DFT results

[PBE] SiGe2 (#20) (remark: doubtful: it includes the strain energy of another functional's geometry): enthalpy of mixing ΔH_mix with respect to pure P43212 germanium and P43212 silicon = 29.09 meV per atom